At the r2SCAN+U level, monoclinic Fe3Te3O9(TeO3) (P2_1/c, no. 14) shows an electron effective mass of 34.00 m₀.